Simulation summary

WRe8C [P3m1] by r²SCAN -> volume 14 Å³ per atom
MoRe2N [P-6m2] by r²SCAN -> volume 12 Å³ per atom